Computed values

When a Ga monomer on bare GaAs(110) is calculated with transition-state theory on r2SCAN+rVV10 (remark: this method missed its lab check on barriers), the k<sub>hop</sub>,2 per path, second-easiest direction (T = 25 °C) is 200 s⁻¹, the k<sub>hop</sub>,2 per path, second-easiest direction (T = 100 °C) is 20000 s⁻¹, the k<sub>hop</sub>,2 per path, second-easiest direction (T = 250 °C) is 3.8e+06 s⁻¹ and the k<sub>hop</sub>,2 per path, second-easiest direction (T = 400 °C) is 7.1e+07 s⁻¹. We ran transition-state theory on PBEsol with r2SCAN+rVV10's prefactor on a Pd monomer on bare AlN(10-10) (remark: the same calculation in r2SCAN+rVV10 missed its lab check on barriers) and found that its k<sub>hop</sub>,2 per path, second-easiest direction (T = 25 °C) is 0.012 s⁻¹, its k<sub>hop</sub>,2 per path, second-easiest direction (T = 100 °C) is 9.0 s⁻¹, its k<sub>hop</sub>,2 per path, second-easiest direction (T = 250 °C) is 17000 s⁻¹ and its k<sub>hop</sub>,2 per path, second-easiest direction (T = 400 °C) is 1.1e+06 s⁻¹. When Ag/Cu(110) (single adatom, 1.5% biaxial tensile strain) is calculated with transition-state theory on RPBE with r2SCAN+rVV10's prefactor (remark: not checked against measurements), the k<sub>hop</sub>,2 per path, second-easiest direction (T = 25 °C) is 0.33 s⁻¹, the k<sub>hop</sub>,2 per path, second-easiest direction (T = 100 °C) is 130 s⁻¹, the k<sub>hop</sub>,2 per path, second-easiest direction (T = 250 °C) is 110000 s⁻¹ and the k<sub>hop</sub>,2 per path, second-easiest direction (T = 400 °C) is 4.9e+06 s⁻¹. When a single Ag atom adsorbed on bare Si(100) in the p(2×2) asymmetric-dimer reconstruction is calculated with transition-state theory on PBEsol with r2SCAN+rVV10's prefactor (remark: the same calculation in r2SCAN+rVV10 missed its lab check on barriers; the search for paths was incomplete), the k<sub>hop</sub>,2 per path, second-easiest direction (T = 25 °C) is 520 s⁻¹, the k<sub>hop</sub>,2 per path, second-easiest direction (T = 100 °C) is 51000 s⁻¹, the k<sub>hop</sub>,2 per path, second-easiest direction (T = 250 °C) is 9.5e+06 s⁻¹ and the k<sub>hop</sub>,2 per path, second-easiest direction (T = 400 °C) is 1.7e+08 s⁻¹.